Computed values

Compound, Space group, Case, Functional, Mean lateral strain ε_lat [%]
La2Zn17, "R-3m, No. 166", +2.25% axial strain in the [1-100] direction, DFT (PBE), -0.471
LiPt6Pd, "P4/mmm, No. 123", -2% axial strain in the [001] direction, DFT (PBE), 0.772